Calculated properties

Compound  Symmetry  Theory  G [GPa]  Elastic modulus [GPa]
AuCs3Ge4  Pmmn, No. 59  r2SCAN+rVV10  10  26
n = 2 Ruddlesden–Popper Ti2Sr3O7  -  r2SCAN meta-GGA  92.7  232
MnVGe2  P2_1, No. 4  r2SCAN meta-GGA  73.2  179
Ga2Pt4RhSi  Pbam, No. 55  DFT (PBE)  38  106
In2NiSr  Cmcm, No. 63  r2SCAN meta-GGA  30  75
AuRh2Zr6  I4/mcm, No. 140  r2SCAN meta-GGA  17  48
Cs3BAs2  C2/c, No. 15  r2SCAN meta-GGA  6  17
cubic InN  -  r2SCAN+rVV10  54  143
WBaO4  I4_1/amd, No. 141  r2SCAN meta-GGA  14  38
Be2Ni3Sc  P6/mmm, No. 191  r2SCAN meta-GGA  97  241
Ac2ScCoO6  Fm-3m, No. 225  r2SCAN+U  114  285
GaV3N  Cmcm, No. 63  r2SCAN meta-GGA  95  238
Ir6Er2B  Fm-3m, No. 225  DFT (PBE)  118.6  304
PaAu2  P6/mmm  r2SCAN meta-GGA  60  158
pyroxmangite (MnSiO3)  -  r2SCAN+U  47  122
V2BiNaO6  P4mm, No. 99  r2SCAN+rVV10  43  108
Na2PdC2  P-3m1  r2SCAN+rVV10  22  57
Al3B5C  P-62m, No. 189  DFT (PBE)  85  217
PbIr4LaB4  F222, No. 22  r2SCAN meta-GGA  55  151
antiperovskite Ca3SbN  -  r2SCAN+rVV10  56  129
AlAuEu  Pnma, No. 62  r2SCAN meta-GGA  27  71
GdLiS2  R-3m, No. 166  r2SCAN meta-GGA  29  72
RuP4  C2/c, No. 15  DFT (PBE)  103  251
MgSc3N  Pm-3m, No. 221  DFT (PBE)  49  125
SbO2F  Pnnm  r2SCAN+rVV10  38.5  95.5
TaI2Br3  C2/m, No. 12  r2SCAN+rVV10  6  16
W3VHf2  R-3m, No. 166  DFT (PBE)  81.3  216
MnZnCsF6  Imma, No. 74  r2SCAN meta-GGA  27  70
IrInS3  P2_1/c, No. 14  r2SCAN meta-GGA  51  134
Hg3ZrGeTe  P4/nmm, No. 129  r2SCAN meta-GGA  19  48
rhombohedral GaF3  -  DFT (PBE)  43  92
ReTa3  Fm-3m, No. 225  r2SCAN meta-GGA  79  213